r²SCAN run on PdSb₂ (space group Pa3̄, No. 205) finished: bulk modulus K = 96 GPa
HSE run on RbGaPo₂ (space group I4/mcm, No. 140) finished: calculated bandgap energy = 1.18 eV